Relaxed structures from a DFT study of a free-standing (-111) film of 5 cation layers cut from monoclinic (P21/c) ZrO2; at -3% biaxial strain, bare

They can include metastable forms, forms that only their symmetry keeps from distorting, and reference structures, such as a clean host or a free molecule. Many lattices were held, and may come from another functional. Learned potentials proposed many of the starting structures, and made any amorphous part.

A film (40 O and 20 Zr atoms), relaxed in r2SCAN+rVV10:
60
Lattice="6.5569 0 0 3.1576 6.3687 0 0 0 29.5" pbc="T T F"
O 8.143 4.626 6.985
O 5.21 3.924 7.363
O 6.706 0.717 7.451
O 3.654 0.536 7.779
Zr 3.31 4.924 7.876
Zr 5.069 2.034 8.198
O 3.16 2.924 8.38
Zr 6.793 4.892 8.412
Zr 1.854 1.363 8.451
O 6.954 2.776 9.009
O 4.888 5.797 9.185
O 8.607 5.364 9.448
O 4.864 2.024 10.232
O 2.107 1.549 10.586
O 6.567 4.604 10.755
Zr 6.737 2.476 11.139
O 3.747 4.382 11.343
Zr 5.074 5.927 11.427
Zr 8.441 5.312 11.526
O 6.6 0.499 11.602
Zr 3.589 2.439 11.863
O 3.809 0.296 12.24
O 1.68 3.34 12.401
O 5.455 2.831 12.726
O 4.888 5.973 13.511
O 8.682 5.458 13.844
O 3.39 2.151 14.006
Zr 6.756 6.363 14.395
O 7.168 1.943 14.619
Zr 1.914 3.511 14.693
Zr 5.299 2.841 14.806
O 6.601 4.408 14.881
Zr 3.611 6.357 15.106
O 3.822 4.2 15.493
O 5.086 0.893 15.656
O 2.322 0.379 15.989
O 1.756 3.52 16.773
O 5.531 3.012 17.099
O 3.402 6.055 17.26
Zr 3.623 3.913 17.636
O 7.167 5.853 17.897
Zr 5.325 1.04 17.975
Zr 2.136 0.424 18.073
O 3.462 1.97 18.157
Zr 7.031 3.875 18.36
O 7.201 1.747 18.745
O 5.105 4.802 18.914
O 2.347 4.328 19.268
O 5.16 0.988 20.053
O 2.324 0.555 20.315
O 6.815 3.576 20.491
Zr 5.359 4.989 21.049
Zr 6.975 1.46 21.088
O 4.051 3.429 21.121
Zr 2.143 4.319 21.302
Zr 3.9 1.429 21.626
O 3.558 5.816 21.72
O 2.001 2.429 22.138
O 7.063 5.635 22.05
O 5.626 1.727 22.515
